DFT results

| Crystal | Symmetry | System | Method | Magnetic moment of Mn [μB] | Relaxation volume [Å³] | Shortest Mn-B distance [Å] |
|---|---|---|---|---|---|---|
| hexagonal niobium diboride | P6/mmm | one added atom of manganese, kick-out configuration on an B site | DFT-r2SCAN | 0 | 17.7 | 1.92 |